| crystal | space group | case | method | remark | result |
|---|---|---|---|---|---|
| wurtzite AlN | - | (S_N–B_Al) defect complex, charge -1, atom: B with 3 N at 1.68 to 1.69 Å and 2 Al at 2.19 to 2.20 Å, part of the defect | r2SCAN ΔSCF | such values missed their lab check, which had only other elements | core-level B 1s binding-energy shift (relative to B on Al's site at charge 0) -3.20 eV; initial-state part of the B 1s shift (relative to B on Al's site at charge 0) -2.73 eV; final-state (screening) part of the B 1s shift (relative to B on Al's site at charge 0) -0.47 eV |
| MgO | Fm-3m | B on Mg's site next to Na on Mg's site, charge 0, atom: B with 3 O at 1.40 to 1.43 Å, 2 Mg at 2.43 to 2.44 Å and 1 Na at 2.44 Å, part of the defect | PBEsol ΔSCF on r2SCAN geometries | such values missed their lab check, which had only other elements | core-level B 1s binding-energy shift (relative to B on Mg's site at charge +1) -0.62 eV |
| bare β-Si3N4(0001) | - | B atom (bonded to 4 H and B; 1.8 Å above the adsorbate-free surface's top heavy atom) of intact adsorbed B2H6, coverage 0.67 per nm² | r2SCAN ΔSCF on r2SCAN+rVV10 geometries | not checked against measurements; the surface is metastable, as it has a lower form; at best metastable, as a reacted form is lower | core-level B 1s binding-energy shift (relative to B bonded to 4 H and B in gaseous B2H6) 0.09 eV; initial-state part of the B 1s shift (relative to B bonded to 4 H and B in gaseous B2H6) 2.06 eV; final-state (screening) part of the B 1s shift (relative to B bonded to 4 H and B in gaseous B2H6) -1.97 eV |
| BN | F-43m | Be on B's site next to C on N's site, charge 0, atom: B with 1 C at 1.55 Å and 3 N at 1.55 to 1.61 Å, 1.5 Å from the defect | HSE06 ΔSCF on r2SCAN geometries | such values missed their lab check, which had only other elements | core-level B 1s binding-energy shift (relative to the perfect crystal) -0.73 eV |
| cubic BAs | F-43m | As on B's site next to C on As's site, charge -1, atom: B with 1 C at 1.63 Å and 3 As at 2.07 to 2.19 Å, 1.6 Å from the defect | r2SCAN ΔSCF | such values missed their lab check, which had only other elements; one k-point can split like atoms by about 0.3 eV | core-level B 1s binding-energy shift (relative to the perfect crystal) -0.27 eV; initial-state part of the B 1s shift (relative to the perfect crystal) -0.34 eV; final-state (screening) part of the B 1s shift (relative to the perfect crystal) 0.07 eV |
| hydroxylated monoclinic HfO2(001) surface (7.6 bridging OH/nm²) | - | B atom (bonded to 3 F, and to O of the surface) of intact adsorbed BF3, surface concentration Γ = 0.95 nm⁻² | PBEsol ΔSCF on r2SCAN+rVV10 geometries | not checked against measurements | core-level B 1s binding-energy shift (relative to B bonded to 3 F in gaseous BF3) -3.57 eV |